Computed values

Zn5Ga6Al (#12) by DFT-r2SCAN → average volume per atom 16 Å3/atom
Na10EuSn12 (#217) by DFT-r2SCAN → bulk modulus B_0 24 GPa
Ca2PdAl7 (#115) by DFT-r2SCAN → ρλ product along the least favorable axis 59.0 ×10⁻¹⁶ Ω m²
Ba2Cu3AgAs4 (#115) by DFT-r2SCAN → unscreened intraband plasma energy 4.13 eV, smallest principal value of unscreened ħω_p 2.20 eV, ħω of the lowest plasmon 12.66 eV, opaque-surface solar absorptance α_sol 51 %, VLT (10 nm film) 53 %, width of the photon-energy range with hyperbolic dispersion 0.00 eV
U3HfSb5 (#193) by r2SCAN+rVV10 → closest Hf–Sb contact distance 2.93 Å, d_NN(Sb–Sb) 3.10 Å, closest U–Sb contact distance 3.20 Å
Cs4KPu3O12 (Immm) by DFT-r2SCAN → effective mass of electrons 2.90 mₑ
Rb3PrTm2Te6 (C2/m) by r2SCAN+rVV10 → ΔH_f -1.6 eV per atom
C4H4Br4O4Pb3 (#60) by r2SCAN+rVV10 → effective mass of electrons 1.60 mₑ
RbAg2FeV2O8 (#147) by r2SCAN+U shifted to the HSE06 gap → real part of the refractive index at 589 nm with the electric field perpendicular to c 2.24, refractive index n in the crystallographic c direction at λ = 589 nm 2.29
LaCu6Au6 (Immm) by DFT-r2SCAN → DOS at the Fermi level (SOC included) 0.32 per eV per atom
NbWMn4 (F-43m) by DFT-r2SCAN → total magnetic moment per atom 0.0 μB per atom
Tl6SBr4 (#128) by r2SCAN+rVV10 → n-type DOS effective mass 0.34 mₑ, effective density of states at the conduction band edge at 300 K 5.1e+18 cm^-3, splitting between the lowest and second-lowest conduction bands 0.05 eV, valence-band hole effective mass 0.33 mₑ, effective hole mass for density of states calculations 0.47 mₑ, hole effective density of states (Nv) at 300 K 8.1e+18 cm^-3
CaIrPt (#74) by DFT-r2SCAN → ρλ product along the least favorable axis 19.1 ×10⁻¹⁶ Ω m², transport spin polarisation -1 %
Sr5Ti5O13 (#2) by r2SCAN+U → C11 241 GPa, C12 94.0 GPa, C13 81.9 GPa, C22 250 GPa, C23 88.1 GPa, C33 230 GPa
C6H10N8O12Sr (C2/c) by r2SCAN+rVV10 → bulk/shear modulus ratio 2.65, P-wave velocity V_P 4.54 km/s, shear wave velocity 2.28 km/s, mean sound velocity v_m 2.55 km/s, Debye temperature T_D 356 K, minimum lattice thermal conductivity 1.1 W/m·K
PbBiFeTiO6 (Imm2) by DFT-HSE06 → theoretical bandgap energy 2.8 eV
Rb(H2Se)(SeH) (#36) by DFT-HSE06 → theoretical bandgap energy 4.0 eV
CaAu5Zn2 (#71) by DFT-r2SCAN → mean interband ε″ (800–2500 nm) 46
Ca2LaIr2 (Immm) by DFT-r2SCAN → La 5d electron count per atom (filled states) 2.6, occupied La 5d band center relative to the Fermi level -2.25 eV, La 4f electron count per atom (filled states) 0.3, occupied La 4f band center relative to the Fermi level -1.48 eV, Ir 5d electron count per atom (filled states) 8.3, occupied Ir 5d band center relative to the Fermi level -2.26 eV
Au5Zn2Al2 (#12) by DFT-r2SCAN → absorptive part of the interband relative permittivity at 3 eV 8.1, absorptive part of the interband relative permittivity at 5 eV 3.5
Ba2TaVS6 (#12) by DFT-r2SCAN → n-type DOS effective mass 1.9 mₑ, effective density of states at the conduction band edge at 300 K 6.6e+19 cm^-3, gap to the next-higher conduction band in the same spin channel 0.19 eV, valence-band hole effective mass 2.0 mₑ, effective hole mass for density of states calculations 1.8 mₑ, hole effective density of states (Nv) at 300 K 5.8e+19 cm^-3
Y5Ga2 (#15) by DFT-r2SCAN → Drude plasma frequency 1.15 eV, RMS Fermi velocity 1.87 ×10⁵ m/s, resistivity–mean free path product (ρλ) 73.7 ×10⁻¹⁶ Ω m², plasma frequency along the direction where it is lowest 0.97 eV, maximum plasma energy ħω_p 1.34 eV, resistivity–mean free path product along the best axis 54.6 ×10⁻¹⁶ Ω m²
Zr2Pd2P3 (#12) by DFT-r2SCAN → average Bader charge of Zr 1.74 e, average Bader charge of Pd -0.29 e, average Bader charge of P -0.97 e
Rb2AsO3F (#62) by DFT-r2SCAN → energy separation between the two highest valence bands 0.00 eV